DFT results

| Formula | Space group | Case | Method | Remark | Result |
|---|---|---|---|---|---|
| dissociation of adsorbed CH3CH2CH2CH into CH3CH2CH2C* and H* on Si-terminated CoSi2(111) | - | - | r2SCAN+rVV10//rev-vdW-DF2 | not checked against measurements | ΔE_rxn (species adsorbed separately) 0.60 eV |
| NbAs | I41md | unsupported (100) film with a thickness of 1.21 nm, made, 7 ML thick | r²SCAN | this method missed its lab check on elements' work functions; magnetic here, unlike the bulk, perhaps spuriously | work function 4.65 eV |
| H2O2 on 2×1-reconstructed Si0.5Ge0.5(100) with both atoms of each dimer capped by one H | - | associative (non-dissociative) adsorption at 0.82 nm⁻² | r2SCAN+rVV10 | one random arrangement of the alloy; at best metastable, as a reacted form is lower in r2SCAN+rVV10 | deformation energy of the substrate 0.01 eV; adsorbate deformation energy 0.00 eV; interaction energy of adsorbate and substrate frozen in their adsorbed geometries -0.32 eV; adsorption energy contribution from nonlocal vdW correlation -0.14 eV; change in zero-point energy upon adsorption 0.03 eV; highest harmonic vibrational frequency of the adsorbate 3660 cm^-1 |
| gaseous Zr(NEt2) | - | name: (diethylamido)zirconium | ωB97M-V//ωB97X-D3(BJ) | a ground state's spin is unsure | ΔE for cation relaxation from the neutral equilibrium structure to a rearranged structure -0.17 eV; anion energy change on optimisation from the neutral molecule's geometry -0.12 eV |
| β-Si3N4(0001) slab carrying 6.0 OH and 6.0 NH surface groups per nm² | - | reaction O-H* + Hf(OiPr)4 → O-Hf(OiPr)3* + iPrOH (Hf(OiPr)4 = tetraisopropoxohafnium), in-plane cell area 1.50 nm² | r2SCAN+rVV10 | not checked against measurements; the slab has a lower form | ΔE, separated reactants → adsorbed products -1.75 eV; net reaction energy with reactants and products at infinite separation -0.80 eV; energy required to desorb the gaseous product 0.95 eV |
| 3C-SiC | F-43m | La_C | G0W0@r2SCAN + r2SCAN relaxation energies | not converged with the cell's size; less sure for a partly filled d or f shell; an unsure finite-size correction; a charge may not be stable; a doubtful quasiparticle; not checked against measurements | ε(+2/+1) − Ev 1.98 eV |
| B-doped tetragonal (P42/nmc) Hf0.5Zr0.5O2 with B on 12.5% of cation sites and compensating vacancies on 3.12% of O sites | - | σ = 0, single SQS configuration, Hf14Zr14B4O62 | LDA | the same calculation in r2SCAN+rVV10 missed its lab check; the tetragonal cell is distorted, and is tetragonal only on average | energy relative to the polar orthorhombic Pca2_1 phase 51.4 meV per formula unit |
| fluorinated monoclinic ZrO2(-111), with 18.0 F per nm² | - | etch step HBr(g) → Br (on 1 Zr) + H (on 1 O) (HBr splitting its H-Br bond, starting over Zr and O), A_cell = 1.33 nm² | HSE06-D3(BJ)//r2SCAN+rVV10 | not checked against measurements; a surface atom is also pulled from its site; the surface is metastable, as it has a lower form | reaction energy from separated reactants to product 0.80 eV |
| interstitial H in amorphous In-Ga-Zn oxide (In:Ga:Zn = 4:1:1) | - | mean over O sites bonded to 1 In + 2 Ga + 1 Zn | r²SCAN | a learned potential made the glass; not checked against measurements | energy relative to the mean O site, charge state +1 0.23 eV |
| bare W(110) substrate | - | ordered monolayer of the phosphonic acid C6H7O3P (R-PO(OH)2 → RPO3H* + ½ H2, R = phenyl), areal density 4.04 nm⁻², 2-molecule supercell | rev-vdW-DF2 | this kind of calculation missed its lab check; such changes were mostly too negative | work function difference (coated minus uncoated) -3.02 eV |
| bare alpha-Al2O3 (0001) | - | Al atom (in CH3Al; bonded to C, and to 3 O of the surface) of reacted AlMe3 (split into CH3Al (on O) and 2 × CH3 (on Al)), 0.73 nm⁻² coverage | PBEsol ΔSCF on r2SCAN+rVV10 geometries | its lab check passed, but had no case like this; its calibration, in a metal, may not carry over; other products may be lower | Al 2p3/2 binding energy (referenced to the vacuum level of the adsorbate-free surface, calibrated to one measured line) 78.74 eV |
| wurtzite AlN with Mg on 16.7% of the cation sites and Hf on 16.7% of the cation sites | - | (0001) film at -2% biaxial strain, one quasi-random Al32Mg8Hf8N48 cell | r2SCAN+rVV10 | this method missed its lab check | kt2 (electromechanical coupling) 10.2 % |